With r²SCAN, we obtain for MnFeIr2O6 [C2/m] a largest local magnetic moment (spin contribution) of 4.450 Bohr magnetons. With SevenNet-l3i5 (machine-learned potential), we obtain for Mg2Sn2STe3 [No. 47] (biaxial ε∥ = +1.5%, (001) plane) a mean atomic volume of 28.0 Å^3/atom. With GW (G0W0@PBE), we obtain for ordered Si0.5Ge0.5O2 [No. 65] a calculated bandgap of 5.05 eV. Calculations on ZrNb3 intermetallic [No. 10] with PBE yield an electronic density of states near the Fermi level (within about 0.2 eV) of 1.518 states/eV per atom and an average vF of 3.520 10⁵ m/s. With LDA, we obtain for strontium ruthenium tin oxide (Sr2RuSnO6) [No. 87] a mean atomic volume of 12.3 Å^3/atom. With PBEsol, we obtain for strontium lead titanium oxide (SrPbTi2O6) [No. 121] (biaxial ε∥ = +3%, (001) plane) a mean atomic volume of 12.4 Å^3/atom. Calculations on LiIr2Sn intermetallic [No. 225] with optB88-vdW yield a mean atomic volume of 15.1 Å^3/atom. Calculations on Pb3Si4C3Ge4 [No. 160] with rVV10 yield a mean atomic volume of 20.1 Å^3/atom. With PBE, we obtain for mercury niobium oxide (Hg2Nb2O7) [No. 227] (biaxial ε∥ = +1%, (001) plane) an average of the two in-plane principal stresses (tension taken as positive) of 2.434 GPa. With PBE, we obtain for ordered MgS0.5Se0.5 [No. 156] a static dielectric constant κ of 7.1. Calculations on LiBiTiSnO6 [R3] with r²SCAN yield a mean atomic volume of 12.0 Å^3/atom. With PBE, we obtain for NaCl-type HfC a mean atomic volume of 12.6 Å^3/atom.